DFT results

[ωB97X-D3(BJ)] gas-phase adduct of Rh(CH2CHCH2)3 with HCOOH preceding protonolysis to Rh(CH2CHCH2)2(HCOO) and CH3CHCH2, spin singlet: Rh–C separation for the bond that undergoes scission in the reaction = 2.13 Å, Mayer bond order of the reaction's scissile Rh–C bond = 1.79, H–O separation for the bond that undergoes scission in the reaction = 0.99 Å, Mayer bond order of the reaction's scissile H–O bond = 0.87, r_Rh–O (bond formed during the reaction) = 3.59 Å, Mayer bond order (MBO) of the Rh–O bond created during the reaction = 0.00
[ωB97X-D3(BJ)] the gas-phase silylation Rh(cod)Cp + SiH4 → Rh(SiH3)(cod) + CpH, cod: 1,5-cyclooctadiene: length of the reacting Rh–C bond in the first reactant = 2.22 Å, Mayer bond order (MBO) of the reactive Rh–C bond in the first reactant = 1.81, Hirshfeld partial charge on the Rh atom of the first reactant = 0.35 e, r(H-Si) for the reacting bond of reactant 2 = 1.48 Å, Mayer bond order of the reacting H-Si bond in the second reactant = 0.96